## reaction Al(iPr-amd)(CH3)2* → Al(CH3)2* + iPr-amd* on Al/Cu-terminated η2-CuAl(001) (axes b < c < a), iPr-amd: N,N'-diisopropylacetamidinate
rev-vdW-DF2 results
remark: this method missed its lab check
activation energy from the adsorbed reactant: 0.10 eV
transition-state energy referenced to the vapour-phase reactant: -1.15 eV

## added chlorine atom in amorphous W2C, in one cell, at the highest saddle of the easiest endless path, with nearby atoms W 2.28, W 2.35, W 2.35, W 2.40, C 2.41, C 2.48, W 2.88 Å away
r²SCAN results
remark: a learned potential made the glass
Bader effective charge of Cl: -0.73 e
estimated chlorine partial volume v_Cl: 20.5 Å3
maximum host-atom displacement d_max (found for tungsten): 0.82 Å

## t-KNbO3(001) (space group P4mm) between VN(001) electrodes in short circuit, 17 cation planes thick, ending in KO, rock-salt VN strained to fit the film, started as one domain, polarity named as it started, planes counted from the interface that the polarization points away from
r2SCAN+rVV10 results
remark: not checked against measurements; the film split into two opposed domains, so its polarization and field are only means
mean cation Bader charge q_Bader in cation plane 7: 0.83 e
mean cation Bader charge q_Bader in cation plane 8: 2.80 e
mean cation Bader charge q_Bader in cation plane 9: 0.83 e
mean cation Bader charge q_Bader in cation plane 10: 2.79 e
mean cation Bader charge q_Bader in cation plane 11: 0.83 e
mean cation Bader charge q_Bader in cation plane 12: 2.80 e

## low-cristobalite SiO2(101) (single-silanol coverage: 4.9 nm⁻²), band of the bend of NH bonded to C and Hf (the lower in wavenumber of 2 such; one mode per cell) at the reacting site after the step O-HfCl3* + MeNH2 → O-HfCl2(NHMe)* + HCl (earlier: HfCl4 binds at O-H and loses Cl as HCl), 1.6 nm² cell
r2SCAN+rVV10 results
remark: the product may have lower forms; less sure, as it couples to atoms that were held
contribution of the assigned motion to the band: 68 %

## formation of Pt(s), 2 CO(g) and 2 CH4(g) from Pt(CH3)2(CO)2(g) and H2(g)
ωB97M(2) with measured sublimation enthalpies results
remark: the same calculation in ωB97M-V missed its lab check
change in enthalpy on reaction, ΔH, at 298 K: -1.32 eV

## HfO2 [Pca21], F on O's site next to a vacancy of O, charge 0, spin 1/2, on the O site with 3 Hf at a mean 2.10 Å and the O site with 4 Hf at a mean 2.18 Å, about C1 symmetry, nucleus: Hf with 6 O at 2.09 to 2.23 Å, 3.33 Å from the atom with the most spin
PBEsol on HSE06 geometries results
remark: hardly checked against measurements for such a metal; the electron may be partly the host's own; the orbital term is left out, and may be large; the isotropic part lacks core polarization
¹⁷⁷Hf isotropic hyperfine parameter a_iso: -7.09 MHz
dipolar ¹⁷⁷Hf hyperfine coupling constant T (A∥ = a_iso + 2T): 4.85 MHz

## cubic trimolybdenum silicide [Pm-3n], migration of the ruthenium interstitial
r²SCAN results
ruthenium Bader net charge in the minimum-energy state: -1.64 e
Ru magnetic moment in the lowest-energy configuration: 0 Bohr magnetons
relaxation volume Ω_rel of the lowest-energy state: 22.4 Å3
closest Ru-Si contact in the lowest-energy structure: 2.11 Å
closest Ru-Mo contact in the lowest-energy structure: 2.44 Å

## bare W(110), C atom (in C8H21N2Si; bonded to 2 H, N and C; C-N 1.46 Å, C-C 1.52 Å; one of 2 alike) of reacted SiH2(NEt2)2 (split into C8H21N2Si (on W) and H (on W)), coverage 0.67 per nm²
r2SCAN on r2SCAN+rVV10 geometries results
remark: other products may be lower; the hole is probably overscreened in this small cell; a charge-transfer final state, so the main line may lie higher
Bader atomic charge q(C) in the core-hole final state, hole charge counted: -0.73 e
ΔN_Bader of the adsorbate (core-hole state minus ground state, overestimates charge transfer): 0.51